bond scission of adsorbed CHNH that gives CH* and NH* on the Si-terminated (10-12) surface of NbSi2 / harmonic transition-state theory on RPBE//rev-vdW-DF2 / log₁₀ of the forward rate constant kf (s⁻¹) at 200 °C 6.4 / log₁₀ of the forward rate constant kf (s⁻¹) at 300 °C 7.7 / log₁₀ of the forward rate constant kf (s⁻¹) at 400 °C 8.5
the reaction Rh(acac)3* → Rh(acac)2* + acac* on Si-terminated MnP-type RhSi(011) (axes b < a < c), acac: acetylacetonate / harmonic transition-state theory on r²SCAN+rVV10//rev-vdW-DF2 (remark: the same calculation in rev-vdW-DF2 missed its lab check on barriers; the path may rise further; only an estimate, as no saddle converged) / log₁₀ of the forward rate constant kf (s⁻¹) at 200 °C 7.9 / log₁₀ of the forward rate constant kf (s⁻¹) at 300 °C 9.0 / log₁₀ of the forward rate constant kf (s⁻¹) at 400 °C 9.8 / lg(k_rev/s⁻¹) at 300 °C, site-normalised, unit coverages -21.9 / log10 of the fraction of gas-phase collisions with the surface that lead to reaction at 300 °C 0.0
CH2CHC(ads) → CHCHC(ads) + H(ads) on the Ru(0001) surface / harmonic transition-state theory on r²SCAN+rVV10//rev-vdW-DF2 (remark: the same calculation in rev-vdW-DF2 missed its lab check on barriers) / log₁₀ of the forward rate constant kf (s⁻¹) at 200 °C 10.7 / log₁₀ of the forward rate constant kf (s⁻¹) at 300 °C 11.1 / log₁₀ of the forward rate constant kf (s⁻¹) at 400 °C 11.4 / lg(k_rev/s⁻¹) at 300 °C, site-normalised, unit coverages 7.9
the reaction WOI* → WO* + I* on W(110) / harmonic transition-state theory on rev-vdW-DF2 (remark: this method missed its lab check on barriers) / log₁₀ of the forward rate constant kf (s⁻¹) at 200 °C 9.6 / log₁₀ of the forward rate constant kf (s⁻¹) at 300 °C 10.1 / log₁₀ of the forward rate constant kf (s⁻¹) at 400 °C 10.4 / lg(k_rev/s⁻¹) at 300 °C, site-normalised, unit coverages 12.7
H transfer from adsorbed CH3CH to the Mo/Si-terminated tetragonal MoSi2(110) surface to give CH3C* and H* / harmonic transition-state theory on optB88-vdW//rev-vdW-DF2 (remark: the same calculation in rev-vdW-DF2 missed its lab check on barriers) / log₁₀ of the forward rate constant kf (s⁻¹) at 200 °C 12.3 / log₁₀ of the forward rate constant kf (s⁻¹) at 300 °C 12.5 / log₁₀ of the forward rate constant kf (s⁻¹) at 400 °C 12.6 / lg(k_rev/s⁻¹) at 300 °C, site-normalised, unit coverages 6.2
the reaction cyclo[CCCHCHCH]* → CHCHCHCC* on Al-terminated Al3Ta(110) / harmonic transition-state theory on r²SCAN+rVV10//rev-vdW-DF2 (remark: the same calculation in rev-vdW-DF2 missed its lab check on barriers) / log₁₀ of the forward rate constant kf (s⁻¹) at 200 °C -2.8 / log₁₀ of the forward rate constant kf (s⁻¹) at 300 °C 0.0 / log₁₀ of the forward rate constant kf (s⁻¹) at 400 °C 2.0 / log10(k_−1/s⁻¹), reverse step, T = 300 °C 1.3
reaction cyclo[CH(SiI2)CHCHCHCH]* → (Cp)* + SiI2* on Ni/Si-terminated NiSi(111) / harmonic transition-state theory on optB88-vdW//rev-vdW-DF2 (remark: the same calculation in rev-vdW-DF2 missed its lab check on barriers) / log₁₀ of the forward rate constant kf (s⁻¹) at 200 °C 8.0 / log₁₀ of the forward rate constant kf (s⁻¹) at 300 °C 9.0 / log₁₀ of the forward rate constant kf (s⁻¹) at 400 °C 9.7
the reaction MoO2Cl2* → MoOCl2* + O* on Mo(110) precovered with 14.3 Zn per nm², 1.12 nm² cell / harmonic transition-state theory on optB88-vdW//rev-vdW-DF2 (remark: the same calculation in rev-vdW-DF2 missed its lab check on clean surfaces' barriers; may be too fast, as any rise to the separated fragments isn't counted) / log₁₀ of the forward rate constant kf (s⁻¹) at 200 °C -1.2 / log₁₀ of the forward rate constant kf (s⁻¹) at 300 °C 1.1 / log₁₀ of the forward rate constant kf (s⁻¹) at 400 °C 2.8 / log10 of the fraction of gas-phase collisions with the surface that lead to reaction at 300 °C -4.0
the reaction CuH* → Cu* + H* on Al-terminated θ-CuAl2(001) / harmonic transition-state theory on r²SCAN+rVV10//rev-vdW-DF2 (remark: the same calculation in rev-vdW-DF2 missed its lab check on barriers; the surface itself rearranges) / log₁₀ of the forward rate constant kf (s⁻¹) at 200 °C 11.4 / log₁₀ of the forward rate constant kf (s⁻¹) at 300 °C 11.8 / log₁₀ of the forward rate constant kf (s⁻¹) at 400 °C 12.1
reaction tmm* → CH2C(CH)CH2* + H* on Al-terminated RuAl(100), tmm: trimethylenemethane / harmonic transition-state theory on r²SCAN+rVV10//rev-vdW-DF2 (remark: the same calculation in rev-vdW-DF2 missed its lab check on barriers) / log₁₀ of the forward rate constant kf (s⁻¹) at 200 °C -2.4 / log₁₀ of the forward rate constant kf (s⁻¹) at 300 °C 0.3 / log₁₀ of the forward rate constant kf (s⁻¹) at 400 °C 2.2 / lg(k_rev/s⁻¹) at 300 °C, site-normalised, unit coverages 7.3
surface reaction Ir(CO)2_ads → Ir(CO)_ads + CO_ads over Ir(111) / harmonic transition-state theory on optB88-vdW//rev-vdW-DF2 (remark: the same calculation in rev-vdW-DF2 missed its lab check on barriers) / log₁₀ of the forward rate constant kf (s⁻¹) at 200 °C 9.2 / log₁₀ of the forward rate constant kf (s⁻¹) at 300 °C 9.7 / log₁₀ of the forward rate constant kf (s⁻¹) at 400 °C 10.1 / lg(k_rev/s⁻¹) at 300 °C, site-normalised, unit coverages 9.5
dissociation of adsorbed SiHOCH(CH3)2 into SiOCH(CH3)2* and H* on Si-terminated C54 TiSi2(111) / harmonic transition-state theory on rev-vdW-DF2 (remark: this method missed its lab check on barriers) / log₁₀ of the forward rate constant kf (s⁻¹) at 200 °C 7.8 / log₁₀ of the forward rate constant kf (s⁻¹) at 300 °C 8.7 / log₁₀ of the forward rate constant kf (s⁻¹) at 400 °C 9.4 / lg(k_rev/s⁻¹) at 300 °C, site-normalised, unit coverages 9.6
elementary step *H2O + *Cl → *HCl + *OH on the Si-terminated (011) surface of PtSi (b < a < c setting) / harmonic transition-state theory on r²SCAN+rVV10//rev-vdW-DF2 (remark: the same calculation in rev-vdW-DF2 missed its lab check on barriers; a lower minimum lies just before the saddle) / log10 k_fwd (s⁻¹ per site, unit coverages) at 200 °C 9.2 / log10 k_fwd (s⁻¹ per site, unit coverages) at 300 °C 9.7 / log10 k_fwd (s⁻¹ per site, unit coverages) at 400 °C 10.1
conversion of adsorbed Rh(CH2CHCH2)(CO)2 and adsorbed oxygen into adsorbed Rh(CH2CHCH2)(CO) and adsorbed CO2 on Rh(111) / harmonic transition-state theory on r²SCAN+rVV10//rev-vdW-DF2 (remark: the same calculation in rev-vdW-DF2 missed its lab check on barriers; the path may rise further; only an estimate, as no saddle converged; the slab's lower magnetic state isn't used) / log10 k_fwd (s⁻¹ per site, unit coverages) at 200 °C -6.4 / log10 k_fwd (s⁻¹ per site, unit coverages) at 300 °C -3.0 / log10 k_fwd (s⁻¹ per site, unit coverages) at 400 °C -0.6 / lg(k_rev/s⁻¹) at 300 °C, site-normalised, unit coverages 3.6
dissociation of adsorbed SiICH3 into SiCH3* and I* on Si-terminated t-WSi2(112) (tetragonal) / harmonic transition-state theory on RPBE//rev-vdW-DF2 (remark: the saddle is mainly another motion than the bond's breaking) / log₁₀ of the forward rate constant kf (s⁻¹) at 200 °C 10.9 / log₁₀ of the forward rate constant kf (s⁻¹) at 300 °C 11.1 / log₁₀ of the forward rate constant kf (s⁻¹) at 400 °C 11.3 / lg(k_rev/s⁻¹) at 300 °C, site-normalised, unit coverages 7.2
Ti(NH2)I3* → Ti(NH2)I2* + I* on N/Ti-terminated TiN(100) / harmonic transition-state theory on optB88-vdW//rev-vdW-DF2 (remark: the same calculation in rev-vdW-DF2 missed its lab check on barriers; no saddle was found on the path) / log₁₀ of the forward rate constant kf (s⁻¹) at 200 °C 6.9 / log₁₀ of the forward rate constant kf (s⁻¹) at 300 °C 8.2 / log₁₀ of the forward rate constant kf (s⁻¹) at 400 °C 9.1 / lg(k_rev/s⁻¹) at 300 °C, site-normalised, unit coverages 12.9